compound  space group  method  mass density [g/cm^3]  decomposition energy ΔE_d (compound minus competing phases) [meV/atom]  cohesive energy per atom [eV/atom]
FeC2N4H2  #58  r2SCAN meta-GGA  2.38  175  4.83